When antimony-doped zinc blende GaN, 8.33 at.% on the cation sublattice (0 GPa, Ga₄₄Sb₄N₄₈ quasirandom supercell, single configuration) is calculated with r²SCAN (remark: not checked against measurements), the relative energy (wurtzite phase = 0) is 18.0 meV per formula unit.